DFT results

SCAN+rVV10 predicts that Fe8SbAs2P (Imm2, No. 44) has a density of states N(E) averaged over approximately E_F ± 0.4 eV of 0.584 states/eV per atom, a spin polarization near E_F of -32.60 % and a maximum spin magnetic moment on a single atom of 2.949 Bohr magnetons.
MS-B86bl gives In5AlN3P3 (P3m1) a density of states N(E) averaged over approximately E_F ± 0.4 eV of 0.060 states/eV per atom.